Calculated properties

formula & symmetry & case & method & remark & E$_{form}$ [eV per atom] \\
\hline
Ba$_2$Sr$_2$Zn & No. 139 & - & rev-vdW-DF2 & doubtful: it includes the strain energy of another functional's geometry & -0.09 \\
Co$_3$CuSn$_6$ & No. 156 & - & MACE-MPA-0 (machine-learned potential) & - & -0.03 \\
Ta2Ni5 & Ibam & - & PBEsol & - & -0.29 \\
SnSeTe & No. 12 & - & HSE06 & doubtful: it includes the strain energy of another functional's geometry & -0.18 \\
TaNb$_2$MoW$_2$ & No. 12 & - & PET-MAD-S 1.6 (machine-learned potential) & - & -0.05 \\
Sc$_2$Sb$_2$Se$_3$Te$_3$ & No. 8 & 2D form, 1-layer & r2SCAN+rVV10 & doubtful: it includes the strain energy of another functional's geometry & -0.80 \\
BaCaCdSb$_2$ & No. 36 & - & LDA & doubtful: it includes the strain energy of another functional's geometry & -0.91 \\
Ru$_3$CuAl$_6$ & No. 38 & - & TM & doubtful: it includes the strain energy of another functional's geometry & -0.54 \\
BaRh$_4$Sn$_6$ & No. 121 & - & r2SCAN+SOC & doubtful: it includes the strain energy of another functional's geometry & -0.57 \\
As$_2$OS$_2$ & No. 1 & - & rVV10 & - & -0.56 \\
HfZrTiPtS8 & P2/m & - & vdW-DF-cx & doubtful: it includes the strain energy of another functional's geometry & -1.29 \\
Ag$_4$In$_4$Se$_5$S$_3$ & No. 1 & - & HSE06 & - & -0.55 \\
RuNi & P3m1 & - & PET-OMat-S (machine-learned potential) & - & 0.13 \\
Al2GaTe3 & C2/m & - & AM05 & doubtful: it includes the strain energy of another functional's geometry & -0.21 \\
BaIrIn$_4$ & No. 51 & - & PET-OMat-S (machine-learned potential) & - & -0.35 \\
PtSn$_2$Nb$_2$S$_{10}$ & No. 8 & - & LDA & doubtful: it includes the strain energy of another functional's geometry & -0.77 \\
TiAl$_4$ & No. 87 & - & MACE-MPA-0 (machine-learned potential) & - & -0.26 \\
Ni8B3C & P422 & - & r²SCAN & - & -0.09 \\
Nb$_2$Co$_2$GaSb & No. 122 & - & GAM & doubtful: it includes the strain energy of another functional's geometry & 0.00 \\
Hf$_2$Zr$_2$C$_3$ & No. 2 & - & r²SCAN & - & -1.00 \\
Hf$_4$ZrTiS$_2$Se$_{10}$ & No. 1 & - & LDA & doubtful: it includes the strain energy of another functional's geometry & -1.40 \\
OsHBr$_6$ & No. 12 & - & rev-vdW-DF2 & - & -0.35 \\
La$_2$Ir$_2$Pt$_4$Zn & No. 12 & - & vdW-DF-cx & doubtful: it includes the strain energy of another functional's geometry & -0.61 \\
V2WRh & P4/mmm & - & r²SCAN & - & -0.22 \\
Cs2RbKCd4Sb4 & C2/m & - & r²SCAN & doubtful: it includes the strain energy of another functional's geometry & -0.52 \\
MgPb$_3$Sn$_2$Se$_6$ & No. 156 & - & PBEsol & - & -0.61 \\
NiSnSb & No. 31 & - & r²SCAN & - & -0.14 \\
PtCu4 & I4/m & - & PET-OMAD-S (machine-learned potential) & - & -0.10 \\
Co$_2$NiPt$_3$Cu$_8$ & No. 5 & - & MACE-MPA-0 (machine-learned potential) & - & -0.01 \\
LaAu & No. 62 & - & r²SCAN & - & -0.90 \\
HfMoO4 & I41/amd & - & r2SCAN+D3(BJ)-ATM & - & -2.85 \\
Zr4S7Se & Cm & sheet, 1 layer & rVV10 & - & -1.56 \\